Simulation summary

Formula & System & Theory & Remark & Isotropic ⁵⁷Fe hyperfine coupling constant A_iso [MHz] & Axial component T of the ⁵⁷Fe hyperfine tensor (A∥ = a_iso + 2T) [MHz] \\
\hline
monoclinic HfO2 & iron at an interstitial site (Fe_i), charge +2, spin 2, about Ci symmetry, nucleus: Fe with 4 O at 1.94 to 1.98 Å and 2 Hf at 2.54 Å, part of the defect and with the most spin & r2SCAN on HSE06 geometries & transition-metal guests' couplings missed their lab check; the orbital term is left out, and may be large & -8.38 & -4.70 \\
gallium nitride GaN & iron–vacancy complex (Fe_Ga–V_N), charge 0, spin 2, about Cs symmetry, nucleus: Fe with 3 N at 1.99 to 2.03 Å, part of the defect and with the most spin & r2SCAN on HSE06 geometries & transition-metal guests' couplings missed their lab check; the orbital term is left out, and may be large & -6.97 & 4.62 \\
rutile TiO2 & iron at the titanium position (Fe_Ti), charge +2, spin 2, about Cs symmetry, nucleus: Fe with 6 O at 1.76 to 1.91 Å, part of the defect and with the most spin & DD-PBE0 on HSE06 geometries & transition-metal guests' couplings missed their lab check; the orbital term is left out, and may be large & -11.8 & -0.87 \\
Si & zinc–iron complex (Zn_Si–Fe_i), charge -1, spin 3/2, about C3v symmetry, nucleus: Fe with 1 Zn at 2.46 Å and 9 Si at 2.46 to 2.81 Å, part of the defect and with the most spin & r2SCAN on HSE06 geometries & transition-metal guests' couplings missed their lab check; the orbital term is left out, and may be large & -8.68 & 2.82 \\
alpha-Al2O3 & iron at an interstitial site (Fe_i), charge 0, spin 1, about S6 symmetry, nucleus: Fe with 2 Al at 2.13 Å and 6 O at 2.13 Å, part of the defect and with the most spin & DD-PBE0 on HSE06 geometries & transition-metal guests' couplings missed their lab check; the orbital term is left out, and may be large & -33.7 & -3.75 \\